First-principles data

cadmium tin oxide (CdSnO₃) (C2/m), gallium-for-cadmium substitution, 1 in 6 by PBEsol => unit cell dimension a 11.90 Å, lattice constant b 3.261 Å, lattice parameter c 7.351 Å, average distance from the dopant site to its 4 nearest neighbors 1.891 Å, ΔV_atom/V_atom -0.707 %
InYB₂N₄ (Cm), (010) surface, 4.3 Å film by PBEsol => EA 3.43 eV
diamond cubic Si (Fd3̄m), (111) surface, 18.9 Å film, hydrogen-capped by PBE => γ (relative to bulk and molecular H₂) 0.120 J m⁻²
tungsten sulfide (WS₂) (P6₃/mmc), two-dimensional crystal, 4 layers by PBE+D3(BJ) => average nearest-neighbor distance ⟨d_NN⟩ 2.408 Å, vertical height h between the lowest and highest atoms 21.41 Å, mean spacing of neighbouring layers 6.086 Å